{"compound": "tetragonal Ti2Fe2Ir2GaAl", "space_group": "P-4m2", "method": "DFT (r2SCAN)", "bulk/shear modulus ratio": 1.70, "speed of longitudinal sound waves [km/s]": 6.17, "sound velocity vT (shear mode) [km/s]": 3.54, "average sound speed v_avg [km/s]": 3.94, "Debye temperature [K]": 496, "minimum phonon thermal conductivity [W/m·K]": 1.3}
{"compound": "monoclinic Y2W2C3", "space_group": "C2/m", "method": "DFT (r2SCAN)", "interband part of Im ε(ω) at a photon energy of 3 eV": 11, "interband part of Im ε(ω) at a photon energy of 5 eV": 8.5}
{"compound": "tetragonal Y2Rh4GaGe3", "space_group": "P-4m2", "method": "DFT (r2SCAN)", "energy width ΔE of the hyperbolic window [eV]": 0.00, "average interband ε₂ between 800 and 2500 nm": 37}
{"compound": "hexagonal CaPd3Si2", "space_group": "P6/mmm", "method": "DFT (r2SCAN)", "plasma frequency ωp [eV]": 5.26, "√⟨v_F²⟩ [×10⁵ m/s]": 6.33, "ρ0λ product [×10⁻¹⁶ Ω m²]": 12.2, "minimum plasma energy ħω_p [eV]": 4.05, "max. plasma freq. [eV]": 7.09, "ρ0λ along the best axis [×10⁻¹⁶ Ω m²]": 7.43}
{"compound": "hexagonal Sc3Co2NiSn3", "space_group": "P-62m", "method": "DFT (r2SCAN)", "mean Bader effective charge QB of Sc [e]": 1.49, "mean Bader effective charge QB of Co [e]": -1.09, "mean Bader effective charge QB of Ni [e]": -0.81, "mean Bader effective charge QB of Sn [e]": -0.50}
{"compound": "Hf2Be2Tl", "space_group": "Cmmm", "method": "DFT (r2SCAN)", "principal component of the electric field gradient at the hafnium site [×10²¹ V/m²]": -3.08, "electric field gradient asymmetry η at the hafnium nucleus": 0.86, "Hf quadrupolar coupling constant CQ (absolute value) [MHz]": 251, "highest ν_NQR(Hf) [MHz]": 49.6, "principal component of the electric field gradient at the beryllium site [×10²¹ V/m²]": 0.30, "electric field gradient asymmetry η at the beryllium nucleus": 0.18}
{"compound": "TlCuScSe3", "space_group": "P21/m", "method": "r²SCAN+rVV10", "real part of the dielectric function at 633 nm": 7.2, "imaginary relative permittivity (2nk) at 633 nm": 1.9}
{"compound": "cubic V6FeGe", "space_group": "Pm-3", "method": "DFT (r2SCAN)", "principal component of the electric field gradient at the vanadium site [×10²¹ V/m²]": -3.81, "electric field gradient asymmetry η at the vanadium nucleus": 0.51, "V quadrupolar coupling constant CQ (absolute value) [MHz]": 4.79, "highest ν_NQR(V) [MHz]": 0.999, "principal component of the electric field gradient at the iron site [×10²¹ V/m²]": 0.00, "principal component of the electric field gradient at the germanium site [×10²¹ V/m²]": 0.00}
{"compound": "orthorhombic RbCaCuF6", "space_group": "Imma", "method": "DFT (r2SCAN)", "average electron effective mass [m₀]": 4.90}
{"compound": "Fe4Pd5Pt", "space_group": "P4/mmm", "method": "DFT (r2SCAN)", "net magnetic moment μ [Bohr magnetons per atom]": 1.46}
{"compound": "rhombohedral KYbAsO4", "space_group": "R-3", "method": "hybrid DFT (HSE06)", "theoretical direct band gap [eV]": 1.27, "bandgap calculated with spin–orbit coupling (SOC) [eV]": 0.73, "theoretical minimum direct band gap with spin-orbit coupling [eV]": 0.73}
{"compound": "monoclinic La(SeO3)F", "space_group": "P21/m", "method": "DFT (r2SCAN)", "average electron effective mass [m₀]": 2.90}
{"compound": "tetragonal BiCrGeO6", "space_group": "P42nm", "method": "hybrid DFT (HSE06)", "theoretical band gap [eV]": 1.83}
{"compound": "cubic ordered Zr0.75Ti0.25N", "space_group": "Pm-3m", "method": "DFT (r2SCAN)", "principal component of the electric field gradient at the zirconium site [×10²¹ V/m²]": 0.03}
{"compound": "monoclinic CaCu3(P2O7)2", "space_group": "P21/c", "method": "r²SCAN shifted to the HSE06 gap", "photon energy at which the direct absorption coefficient reaches 1 μm⁻¹ [eV]": 3.95, "theoretical absorption onset relative to the band gap [eV]": 0.04, "photon energy at which the direct absorption coefficient reaches 10 μm⁻¹ [eV]": 4.25, "direct-transition absorption coefficient α(589 nm) [per μm]": 0.00, "photovoltaic efficiency limit of a 0.5 μm film from direct optical transitions [%]": 0.0}
{"compound": "triclinic Ag2ZrSe3", "space_group": "P1", "method": "DFT (r2SCAN)", "bulk modulus K [GPa]": 46}
{"compound": "orthorhombic Ba2InTiS5", "space_group": "Cmc21", "method": "hybrid DFT (HSE06)", "theoretical band gap [eV]": 2.26}
{"compound": "ZrAu6Zn5", "space_group": "Cmmm", "method": "DFT (r2SCAN)", "reflectance (λ = 450 nm) [%]": 69, "reflectance (λ = 550 nm) [%]": 66, "reflectance (λ = 633 nm) [%]": 66, "reflectance (λ = 650 nm) [%]": 67}
{"compound": "VZn2", "space_group": "I4/mmm", "method": "DFT (r2SCAN)", "interband part of Im ε(ω) at a photon energy of 0.5 eV": 22, "interband part of Im ε(ω) at a photon energy of 0.75 eV": 34, "interband part of Im ε(ω) at a photon energy of 1 eV": 30, "interband part of Im ε(ω) at a photon energy of 1.25 eV": 17, "interband part of Im ε(ω) at a photon energy of 1.5 eV": 22, "interband part of Im ε(ω) at a photon energy of 2 eV": 28}
{"compound": "orthorhombic CsSmGeSe4", "space_group": "P212121", "method": "r²SCAN+rVV10", "mean Bader effective charge QB of Cs [e]": 0.82, "mean Bader effective charge QB of Sm [e]": 1.90, "mean Bader effective charge QB of Ge [e]": 1.01, "mean Bader effective charge QB of Se [e]": -0.93}
{"compound": "Cs3Pr2ScSe6", "space_group": "C2/m", "method": "r²SCAN+rVV10", "effective mass of electrons at an angle of 6° to the normal of the ab plane [m₀]": 0.69, "me* perpendicular to that axis [m₀]": 0.50}
{"compound": "tetragonal Zn4AsNI2", "space_group": "I-4", "method": "DFT (r2SCAN)", "volume [Å³ per atom]": 23.3}
{"compound": "Ca2MnO3", "space_group": "P-3m1", "method": "r²SCAN+U", "bulk/shear modulus ratio": 1.86, "speed of longitudinal sound waves [km/s]": 7.48, "sound velocity vT (shear mode) [km/s]": 4.19, "average sound speed v_avg [km/s]": 4.66, "Debye temperature [K]": 594, "minimum phonon thermal conductivity [W/m·K]": 1.6}
{"compound": "monoclinic Y6Ge2SbTe3", "space_group": "C2/m", "method": "r²SCAN+rVV10", "absorption cross section per unit volume of a small sphere in water from 400 to 700 nm [μm²/μm³]": 13, "absorption cross section per unit volume of a small sphere in water from 700 to 1350 nm [μm²/μm³]": 3.7}